Calculations on intermetallic Sr2Cd2Bi3 [C2/m, No. 12] with r2SCAN+rVV10 yield a bulk modulus B0 of 36 GPa.

With HSE06 hybrid DFT, we obtain for Rb2MgH4 [Pnma] a calculated minimum direct energy gap of 5.01 eV and a calculated E_gap with SO coupling of 4.97 eV.

Calculations on Ti7S8 [Amm2] with DFT (PBEsol) yield a magnetization M of 0.00 μ_B/atom.

Calculations on CuRu2O6 (copper ruthenium oxide) [P-1, No. 2] with r2SCAN+U yield a calculated density of 5.10 g cm⁻³ and an energy relative to the most stable decomposition products of 53 meV/atom.